H interstitial defect in a-In-Ga-Sn-Zn-O (In:Ga:Sn:Zn = 2:1:1:2 at.) / HISS (remark: a learned potential made the glass; not checked against measurements; some of its traps are shallow in r2SCAN, and may ionise in a larger cell) / transition energy E(+1/-1), standard deviation over sites: 0.22 eV / site-to-site variation (standard deviation) of the +1/-1 level, after any energetically favourable hop at each charge: 0.24 eV
substitutional chlorine impurity (Cl_O) in an amorphous oxide of Ga and Zn in the atomic ratio 2:1 / DD-PBE0 (remark: a learned potential made the glass; not checked against measurements; some of its traps are shallow in r2SCAN, and may ionise in a larger cell) / transition energy E(+1/-1), standard deviation over sites: 0.36 eV
substitutional chlorine impurity (Cl_O) in an amorphous oxide of In and Ga in the atomic ratio 3:1 / HISS (remark: a learned potential made the glass; not checked against measurements; some sites trap no further electrons; some of its traps are shallow in r2SCAN, and may ionise in a larger cell) / transition energy E(+1/-1), standard deviation over sites: 0.50 eV
substitutional fluorine impurity (F_O) in an amorphous oxide of In and Zn in the atomic ratio 1:3 / HSE06 (relaxed in HSE06) (remark: a learned potential made the glass; not checked against measurements; some sites trap no further electrons; some of its traps are shallow in r2SCAN, and may ionise in a larger cell) / transition energy E(+1/-1), standard deviation over sites: 0.38 eV